Calculations on monoclinic (P21/c) ZrO2 with Sn on 6.25% of the cation sites (stress-free, one quasi-random Zr30Sn2O64 cell) with r2SCAN+rVV10 yield a calculated density of 5.922 g cm⁻³ and an effective polar phonon frequency of 348 1/cm.

Calculations on an O atom (bonded to 1 In, 1 Ga and 1 Zn; 2.56 Å from the defect) at an O vacancy holding one H (charge -1; as H on metal; the missing O was bonded to 1 In, 1 Ga and 1 Zn; nearest metals In at 1.5 Å, Ga at 1.7 Å, Zn at 1.9 Å, Zn at 3.4 Å and Zn at 3.4 Å) in amorphous InGaZnO4 of low density (5.24 g/cm³) with r2SCAN (remark: not checked against measurements; a learned potential made the glass; metals trap two of the electrons, and in HSE06 such forms are almost never as stable as charge +1; without the cell's charged background, about 0.2 eV higher per unit of positive charge; with the core hole its sign may differ) yield an O 1s binding energy shift in the initial-state approximation, relative to the O mean in the pristine film of -0.17 eV and an O 1s binding energy shift in the initial-state approximation, relative to the same atom without the defect of 0.11 eV.

With r2SCAN, we obtain for a Ga atom (bonded to 4 O; to 5 O without the defect; 2.03 Å from the defect) at an O vacancy holding one H (charge +1; as H on metal; the missing O was bonded to 1 In and 2 Ga; nearest metals Ga at 1.9 Å, Ga at 2.0 Å, In at 2.3 Å, In at 3.3 Å and Ga at 3.5 Å) in amorphous InGaO_x (In/Ga = 1/2) (remark: such values missed their lab check; a learned potential made the glass) a NQCC C_Q for Ga-71 of -27.4 MHz and an electric-field-gradient (EFG) asymmetry η of 0.81.

Calculations on the formation of Mo(NH2)Br2* and H* from Mo(NH3)Br2* on the Mo/N-terminated β-Mo2N(001) slab with optB88-vdW//rev-vdW-DF2 (remark: the same calculation in rev-vdW-DF2 missed its lab check; the barrier may be too low, as DFT didn't follow the whole path) yield a forward barrier Ea,fwd, referenced to the adsorbed reactant of 1.14 eV.